Computed values

Formula  Space group  Functional  Result  experiment
CeIr₂  #227  r²SCAN-L  spin moment of Ce 0.00 μB  -
α-AlCe₃  -  HSEsol  spin moment of Ce 1.18 μB  -
CeCoIn₅  #123  LAK  spin moment of Ce 1.08 μB; spin moment of Co 1.75 μB  -
CeRu₂Si₂  #139  DFT (PBE)  spin moment of Ce 0.45 μB  -
CsCeCdSe3  Cmcm  r²SCAN+D3  spin moment of Ce 1.02 μB  -
CeCu₂Si₂  #139  PBE+D3  spin moment of Ce 0.00 μB  ordered moment = 0.1 μB (ThCr2Si2 type, for Ce, A-type, slight Si excess, spin-density wave, approximate)
filled skutterudite CeFe₄P₁₂  #204  PBE0  spin moment of Ce 0.82 μB  -
CeO₄P  #14  rev-vdW-DF2  spin moment of Ce 0.94 μB  -